{"compound": "CsGaF4", "space_group": "P4/mmm", "method": "PBEsol", "ε_s": 9.5}
{"compound": "Ga5PAs4", "space_group": "I-4m2", "method": "PBEsol", "remark": "doubtful", "ε_s": 15.2}
{"compound": "SrHOBr", "space_group": "P63mc", "system": "keeping the SrHOCl lattice", "method": "PBEsol", "ε_s": 6.4}
{"compound": "K2NiF4-type Ca2SiO4", "space_group": "I4/mmm", "system": "+2.4% uniaxial strain along [110]", "method": "r2SCAN", "ε_s": 16.5}